At the DFT (LDA) level, K5CuSb2 (R-3m) (+2.4% biaxial strain in the (0001) plane, other dimensions held) shows an energy difference ΔE with respect to the unstrained lattice of 6.218 meV per atom and an avg. in-plane stress (+ = tension) of 1.194 GPa.